First-principles data

Task: estimate the HSE06 on r2SCAN geometries result for an O atom (bonded to 3 Ga; to 3 Ga and 1 Zn without the defect; 3.71 Å from the defect) at an O vacancy holding two H (charge +2; as one H on metal and a hydroxyl; the missing O was bonded to 2 Ga and 1 Zn; nearest metals Ga at 1.8 Å, Zn at 1.9 Å, Ga at 2.4 Å, In at 2.8 Å and Zn at 3.6 Å) in amorphous InGaZnO4 (cooled at 270 K/ps) (remark: such values missed their lab check; a learned potential made the glass; includes a lasting rearrangement of the glass; the sign means little, as η is near 1).
Answer: C_Q (e²qQ/h) of ¹⁷O -4.47 MHz